- amorphous Si<sub>3</sub>N<sub>4</sub> film surface with NH<sub>2</sub> and NH site densities of 4.3 and 4.3 nm⁻², respectively, H2O adsorbed on a full inhibitor layer of butyltrihydroxysilane (bound by Si(nBu)(OH)3 + NH2* → SiC4H11O3* + NH3; 3.4 per nm²), 1.16 nm² cell: ωB97M-V//r²SCAN+rVV10 (remark: r2SCAN+rVV10 missed its lab check on layers' densities and losses; one patch of a glass that a learned potential made; the slab has a lower form) molecular adsorption energy (negative if bound) -0.46 eV
- bare Ru(0001) slab, reaction Ru(EtCp)2 → C14H17Ru* + H* (by C-H scission; Ru(EtCp)2 = bis(ethylcyclopentadienyl)ruthenium) at a full inhibitor layer of p-toluidine (bound by toluidine → C7H8N* + ½ H2; 1.9 per nm²), less one molecule per cell,, 1.57 nm² cell: rev-vdW-DF2//r²SCAN+rVV10 (remark: not checked against measurements) reaction energy (from the separated reactants to the adsorbed products) -1.74 eV
- amorphous HfO<sub>2</sub> with 6.7 OH/nm², functionalized by O-H* + MoO<sub>2</sub>Br<sub>2</sub> → O-MoO<sub>2</sub>Br* + HBr, reaction MoO2Br* + H2 → MoHOBr(OH)*, 1.19 nm² cell: r²SCAN+rVV10 (remark: one patch of a glass that a learned potential made) H-O distance at the transition state (a bond that the reaction forms) 1.19 Å, Mo-H distance at the transition state (a bond that the reaction forms) 1.93 Å, H-H distance at the transition state (a bond that the reaction breaks) 1.12 Å, lower bound on the transition state's imaginary frequency 1431 cm-1
- bare TiN(100), GaCl3 adsorbed on a full inhibitor layer of aniline (bound by aniline → C6H6N* + ½ H2; 4.5 per nm²), less one molecule per cell,, 1.78 nm² cell, gas at 10 Pa: transition-state theory on optB88-vdW//r²SCAN+rVV10 (remark: not checked against measurements; with estimated vibrations) log10 of the equilibrium fractional coverage by the intact molecule, ignoring reactions (250 °C) 0.0
- methylated amorphous SiO<sub>2</sub> with 2.8 × 10¹⁴ Si-CH<sub>3</sub>/cm² and 1.4 × 10¹⁴ OH/cm² (SiOCH model), reaction O-H* + SiH(NMe2)3 → O-SiH(NMe2)2* + HNMe2 (SiH(NMe2)3 = tris(dimethylamino)silane) at a full inhibitor layer of (dimethylamino)trimethylsilane (bound by SiMe3(NMe2) + H* → SiC3H9* + C2H7N; 0.7 per nm²), 1.45 nm² cell, gas at 10 Pa: transition-state theory on r²SCAN+rVV10 (remark: not checked against measurements; one patch of a glass that a learned potential made; the slab may have a lower form; with estimated vibrations) log10 of the net rate per site in s⁻¹, ignoring competing reactions (150 °C) -19.7, log10 of the net rate per site in s⁻¹, ignoring competing reactions (250 °C) -16.6, log10 of the net rate per site in s⁻¹, ignoring competing reactions (350 °C) -14.4
- bare Cu(111) slab, reaction [C6H5FN]* + HfCl4 → Cl* + [C6H5FN]HfCl3 at a full inhibitor layer of FC6H4NH2 (bound by FC6H4NH2 → C6H5NF* + ½ H2; 5.4 per nm²), 1.48 nm² cell, gas at 10 Pa: transition-state theory on r²SCAN+rVV10 (remark: not checked against measurements; a surface atom is drawn up, over an unknown barrier; no saddle was found; the products lie above the transition state; with estimated vibrations) log10 of the reaction probability per collision (250 °C) -20.2
- Al<sub>2</sub>O<sub>3</sub> (amorphous, bare surface), reaction [C6H5N]H* + Ru(EtCp)2 → [C6H5N]Ru(EtCp)* + EtCpH (Ru(EtCp)2 = bis(ethylcyclopentadienyl)ruthenium) at a full inhibitor layer of aniline (bound by aniline → C6H6N* + H*; 2.7 per nm²), less one molecule per cell,, 1.11 nm² cell: HSE06-D3(BJ)//r²SCAN+rVV10 (remark: not checked against measurements; one patch of a glass that a learned potential made) transition-state energy (relative to the separated reactants) 2.57 eV, reaction energy (from the separated reactants to the adsorbed products) 1.33 eV, reaction energy (from the separated reactants to the separated products) 1.92 eV
- disordered RuO2 layer on Ru(0001), with 3.8 OH per nm² (a model of ruthenium's native oxide), carrying the product of MoCl5 → MoCl4* + Cl*, reaction MoCl4* + H2 → MoHCl3* + HCl, 1.57 nm² cell: RPBE//r²SCAN+rVV10 (remark: not checked against measurements; a lower path may exist; a structure isn't fully relaxed; its electronic state is in doubt; one patch of a glass that a learned potential made; the precursor's own reaction is doubtful) activation barrier (from the adsorbed state) 1.19 eV, transition-state energy (relative to the separated reactants) 1.22 eV